Simulation summary

monoclinic Ag2CdSnS2Se2 (space group C2) was studied in AM05, where its formation energy equals -0.31 eV/atom.

Within r2SCAN, tetragonal scandium yttrium aluminum nitride (Sc3YAlN5) (space group I4mm) is found to have a formation energy of -1.86 eV/atom.

Within OFR2, hexagonal intermetallic TiPdAl (space group P63/mmc) is found to have a formation energy of -0.67 eV/atom.

rhombohedral intermetallic Hf3TaTi6Ir2 (space group R3m) was studied in PBEsol, where its formation energy equals -0.42 eV/atom.

tetragonal intermetallic SrHf2Pt2 (space group I4/mmm) was studied in HSE06 (remark: doubtful: it includes the strain energy of another functional's geometry), where its formation energy equals -0.90 eV/atom.

orthorhombic intermetallic Nb3CuAu2Zn6 (space group Cmmm) was studied in r2SCAN+SOC, where its formation energy equals -0.16 eV/atom.

ZrCo3B (space group Pm-3m) was studied in PBEsol, where its formation energy equals -0.46 eV/atom.

Within MS-B86bl, tetragonal intermetallic TiPd (space group P4/nmm) is found to have a formation energy of -0.56 eV/atom.

tetragonal intermetallic CrFe4 (space group I4/mmm) was studied in PBEsol, where its formation energy equals 0.04 eV/atom.

tetragonal potassium cadmium antimonide (KCd4Sb3) (space group P4/mmm) was studied in r2SCAN+SOC, where its formation energy equals -0.25 eV/atom.

LaSc5N6 (space group P-3m1) was studied in r2SCAN+SOC, where its formation energy equals -1.98 eV/atom.

Within r2SCAN+D4, monoclinic SbAsP2 (space group Cm) is found to have a formation energy of 0.11 eV/atom.

Within PBEsol, monoclinic potassium titanium oxide (KTiO3) (space group C2/m) is found to have a formation energy of -2.36 eV/atom.

orthorhombic intermetallic Nb3Al5 (space group Fmm2) was studied in HSE06, where its formation energy equals -0.22 eV/atom.

Within r2SCAN, trigonal magnesium scandium copper phosphide (MgScCuP2) (space group P3m1) is found to have a formation energy of -0.97 eV/atom.

trigonal sodium monosilicide (NaSi) (space group P3m1) was studied in rev-vdW-DF2, where its formation energy equals 0.03 eV/atom.